Calculated properties

Ru(0001) (clean surface), reaction Ru(tmm)(CO)3 → Ru(tmm)(CO)2* + CO* (Ru(tmm)(CO)3 = tricarbonyl(trimethylenemethane)ruthenium) at a full inhibitor layer of FC6H4NH2 (bound by FC6H4NH2 → C6H5NF* + ½ H2; 2.5 per nm²), less one molecule per cell,, simulation cell cross-section 1.57 nm² | r²SCAN+rVV10 | Bader charge of the reacting C atom at the transition state: 0.52 e
W(110) (clean surface), reaction Hf(MeCp)2Me2 → C14H19Hf* + H* (by C-H scission; Hf(MeCp)2Me2 = dimethylbis(methylcyclopentadienyl)hafnium) at a full inhibitor layer of bis(dimethylamino)dimethylsilane (bound by SiMe2(NMe2)2 → SiC4H12N* + C2H6N*; 1.3 per nm²), simulation cell cross-section 1.48 nm² | r²SCAN+rVV10 (remark: the inhibitors move aside, over an unknown barrier) | Bader charge of the reacting C atom at the transition state: -0.33 e | Bader charge of the reacting H atom at the transition state: -0.13 e